First-principles data

Task: estimate the PBE result for TmNi2Be3 in P6/mmm, hexagonal (remark: 4f levels left out).
Answer: theoretical band gap 0.0 eV

Task: estimate the r²SCAN result for K2Pd2Sn in Immm, orthorhombic.
Answer: density 4.96 g/cm³, energy above competing phases 98 meV/atom, cohesive energy 2.88 eV/atom and states at Fermi level 0.49 per eV per atom

Q: What does PBE linear response give for Fe3Ir3Ga2 in P-4m2, tetragonal (transition: Curie)?
A: The Curie-Weiss temperature by linear response is 1083 K, the magnon bandwidth by linear response is 523 meV and the spin-wave stiffness by linear response is 504 meV Å².

Task: estimate the PBE result for Zr4NiBi2 in I4/mcm, tetragonal.
Answer: bulk modulus 80 GPa

Q: What does r²SCAN give for Li2PtO3 in C2/m, monoclinic?
A: The density is 7.67 g/cm³ and the cohesive energy is 4.39 eV/atom.

Q: What does r²SCAN+U give for Cr7V3O16 in P1, triclinic (remark: the magnetic order is undecided)?
A: The largest atomic moment is 2.41 μB, the magnetisation is 0.32 T and the lead of parallel spins over the best other order is -12 meV per magnetic atom.

Task: estimate the r²SCAN result for Li5CBr in P-6m2, hexagonal.
Answer: net magnetic moment 0.0 μB per atom

Q: What does PBE give for Na2Pd in P4/nmm?
A: The volume is 24 Å³ per atom.

Task: estimate the HSEsol result for RbLiZn3S4 in I-4m2.
Answer: theoretical band gap 1.1 eV

Q: What does r²SCAN give for FeCr2Se4 in C2/m, monoclinic?
A: The density is 5.76 g/cm³.
Experiment gives it a density of 5.71 g/cm³ (monoclinic, NiAs-related, X-ray).

Task: estimate the r²SCAN result for MgAlSiN3 in P21, monoclinic.
Answer: electronic permittivity by r2SCAN 4.12

Q: What does r²SCAN give for Mg(SO3F)2·2H2O in P21/c, monoclinic?
A: The electronic permittivity by r2SCAN is 2.10.

Q: What does r²SCAN+U+rVV10 give for molysite (FeCl3) in R-3, rhombohedral?
A: The density is 2.92 g/cm³ and the energy above competing phases is -101 meV/atom.
As measured, it has a density of 2.898 g/cm³ (298 K).

Task: estimate the HSEsol result for LiNbI2Br4 in C2, monoclinic.
Answer: theoretical band gap 1.6 eV

Task: estimate the r²SCAN+rVV10, under hydrostatic pressure result for KAgO2 in Cmcm, orthorhombic.
Answer: bulk modulus under hydrostatic pressure 22 GPa

Task: estimate the an optimally tuned hybrid result for SiO2 in Ama2.
Answer: theoretical band gap 10.2 eV
In the lab, SiO2 (phase not stated) shows a band gap of 9.0 eV (300 K).